Computed values

## ThTc4Ge2 [Pnnm]
r²SCAN results
mass density: 10.73 g cm⁻³
E_compound − E_competing phases: 62 meV/atom
E_coh: 5.95 eV/atom
N(EF): 0.63 per eV per atom

## monoclinic Ga₁₅AuAs₁₅I [Pm, No. 6]
r2SCANh results
mass density: 5.55 g cm⁻³

## trigonal Sn₃AuRh [P3m1, No. 156]
r²SCAN results
mass density: 9.66 g cm⁻³
E_coh: 3.86 eV/atom
N(EF): 0.476 per eV per atom

## NbRhSi [Pnma]
r²SCAN results
mass density: 8.47 g cm⁻³
E_compound − E_competing phases: -150 meV/atom
E_coh: 6.45 eV/atom
N(EF): 0.19 per eV per atom

## hexagonal RbClO₄ (rubidium perchlorate) [P6₂22, No. 180]
r2SCAN+rVV10 results
mass density: 2.35 g cm⁻³
E_compound − E_competing phases: 69 meV/atom
E_coh: 2.96 eV/atom
observed: RbClO4 (Pnma): density = 3.01 g/cm³

## NbRh2Zn [Fm-3m]
r²SCAN results
mass density: 10.32 g cm⁻³
E_coh: 5.24 eV/atom
N(EF): 0.719 per eV per atom

## Ba4Nb3O12 [P63mc]
r²SCAN results
mass density: 5.99 g cm⁻³
E_compound − E_competing phases: 84 meV/atom
E_coh: 6.28 eV/atom
N(EF): 0.34 per eV per atom

## ZnIn2S4 [P4122]
r2SCAN+rVV10 results
mass density: 4.68 g cm⁻³
E_compound − E_competing phases: 63 meV/atom
E_coh: 3.53 eV/atom
observed: ZnIn2S4 ((III)a layered polytype, R3m): density = 4.38 g/cm³

## orthorhombic Sc₇GaAs₈O₃₂ [Cmm2, No. 35], non-spin-polarized
r²SCAN results
mass density: 4.54 g cm⁻³
E_coh: 5.36 eV/atom

## monoclinic WCuRbCs₂SeS₄ [P2₁/m, No. 11]
GGA-PBEsol results
mass density: 4.02 g cm⁻³
E_compound − E_competing phases: 32 meV/atom

## tetragonal In₂V₁₃ [P4/mmm, No. 123]
r²SCAN results
mass density: 6.52 g cm⁻³
E_coh: 4.38 eV/atom
N(EF): 0.98 per eV per atom

## Ba2Pt4CuSb3 [C2]
r²SCAN results
mass density: 10.62 g cm⁻³
E_compound − E_competing phases: 17 meV/atom
E_coh: 4.62 eV/atom
N(EF): 0.38 per eV per atom

## Sc3SiSe2 [C2/c]
r²SCAN results
mass density: 4.33 g cm⁻³
E_compound − E_competing phases: -4 meV/atom
E_coh: 5.18 eV/atom
N(EF): 0.32 per eV per atom

## orthorhombic InSr₃ [Pnma, No. 62]
r²SCAN results
mass density: 3.49 g cm⁻³
E_compound − E_competing phases: 21 meV/atom
E_coh: 2.27 eV/atom
N(EF): 0.33 per eV per atom

## monoclinic Zr₂PbBaS₆ [P2₁/m, No. 11]
r2SCAN+rVV10 results
mass density: 4.95 g cm⁻³
E_coh: 5.29 eV/atom

## monoclinic ZrTl₂S₃ [P2₁/m, No. 11]
r2SCAN+rVV10 results
mass density: 6.52 g cm⁻³
E_compound − E_competing phases: -19 meV/atom
E_coh: 4.48 eV/atom

## orthorhombic CoB (cobalt monoboride) [Pnma, No. 62]
r²SCAN results
mass density: 7.66 g cm⁻³
E_compound − E_competing phases: -126 meV/atom
E_coh: 5.72 eV/atom
N(EF): 0.12 per eV per atom
observed: density = 7.25 g/cm³ (291 K)

## C14 zirconium dialuminide [P6₃/mmc, No. 194]
r²SCAN results
mass density: 4.57 g cm⁻³
E_compound − E_competing phases: -55 meV/atom
E_coh: 4.90 eV/atom
N(EF): 0.30 per eV per atom
observed: density = 4.561 g/cm³ (X-ray density)

## tetragonal Ag₃SbO₄ [P4₁22, No. 91]
r²SCAN results
mass density: 7.58 g cm⁻³
E_compound − E_competing phases: 6 meV/atom
E_coh: 3.59 eV/atom

## tetragonal RuHf₁₀Sb₅ [I422, No. 97]
r²SCAN results
mass density: 12.32 g cm⁻³
E_compound − E_competing phases: 23 meV/atom
E_coh: 5.73 eV/atom
N(EF): 0.49 per eV per atom

## orthorhombic AlCo₄B₄ [Immm, No. 71]
r²SCAN results
mass density: 6.74 g cm⁻³
E_compound − E_competing phases: 58 meV/atom
E_coh: 5.50 eV/atom
N(EF): 0.35 per eV per atom

## monoclinic WTiHf₃C₄ [Cm, No. 8]
r²SCAN results
mass density: 11.85 g cm⁻³
E_compound − E_competing phases: 161 meV/atom
E_coh: 7.69 eV/atom
N(EF): 0.36 per eV per atom

## monoclinic CdCu₂GeTe₂S₂ [C2, No. 5]
r²SCAN results
mass density: 5.50 g cm⁻³
E_compound − E_competing phases: 42 meV/atom
E_coh: 3.24 eV/atom

## cubic Na₂KSb [Fm3̄m, No. 225]
r2SCAN+rVV10 results
mass density: 3.06 g cm⁻³
E_compound − E_competing phases: -19 meV/atom
E_coh: 2.09 eV/atom

## cubic SnPtPa [F4̄3m, No. 216]
r²SCAN results
mass density: 12.15 g cm⁻³
E_compound − E_competing phases: -8 meV/atom
E_coh: 5.97 eV/atom
N(EF): 0.36 per eV per atom

## KNaLa2V2O8 [P21/m]
r²SCAN results
mass density: 4.55 g cm⁻³
E_compound − E_competing phases: 99 meV/atom
E_coh: 5.89 eV/atom

## monoclinic Nb₂ScO₆ [P2₁/c, No. 14]
r²SCAN results
mass density: 5.08 g cm⁻³
E_compound − E_competing phases: 46 meV/atom
E_coh: 6.90 eV/atom
N(EF): 0.33 per eV per atom

## tetragonal Y₅SiSe₄ [I4/m, No. 87]
r²SCAN results
mass density: 5.40 g cm⁻³
E_compound − E_competing phases: 0 meV/atom
E_coh: 5.42 eV/atom
N(EF): 0.39 per eV per atom

## γ-Ga₄Cu₉
r²SCAN results
mass density: 8.73 g cm⁻³
E_compound − E_competing phases: -7 meV/atom
E_coh: 3.69 eV/atom
N(EF): 0.21 per eV per atom

## Li2V2Mo3S10 [Cmcm]
r²SCAN results
mass density: 4.10 g cm⁻³
E_compound − E_competing phases: 13 meV/atom
E_coh: 4.61 eV/atom

## orthorhombic Zr₂Ca₃O₇ [Cmc2₁, No. 36]
r²SCAN results
mass density: 4.26 g cm⁻³
E_compound − E_competing phases: 24 meV/atom
E_coh: 6.64 eV/atom

## HfCu4Al8 [I4/mmm]
r²SCAN results
mass density: 5.76 g cm⁻³
E_compound − E_competing phases: 48 meV/atom
E_coh: 4.15 eV/atom
N(EF): 0.27 per eV per atom